Simulation summary

Compound; Symmetry; Case; Functional; Result
HfScSi; #129; -; r2SCAN meta-GGA; heat of formation -0.63 eV per atom
Mn3O2Te; Ibam; (013) surface; r2SCAN meta-GGA; γ_surf 0.31 J m-2
NaCaNb3W3O18; P-3m1; -; r2SCAN meta-GGA; net magnetization 0.00 μB/atom
HMnPd4; #65; u: 5.1, double counting: fixed, bands: r2scan, kelvin: 600; r2SCAN+DMFT at 600 K with U = 5.1 eV and a fixed double counting, paramagnetic; "band gap of the paramagnetic state from DMFT 0.0 eV; largest long-lived local moment of the paramagnet along a single axis from dynamical mean-field theory 4.23 μB; maximum DMFT instantaneous local moment √⟨m_z²⟩ 4.31 μB"
C6HfPbSi2Ti8; #156; -; r2SCAN meta-GGA; mean atomic volume 12.9 Å^3/atom
AgCuSe4SiSr; #82; -; r2SCAN+rVV10; calculated direct band gap 1.33 eV
O7Ti2Tl2; #227; -; r2SCAN+U+rVV10; "elastic shear modulus 51 GPa; Young's modulus of elasticity 139 GPa"
B2Be4W5; #139; -; r2SCAN meta-GGA; net magnetization 0.00 μB/atom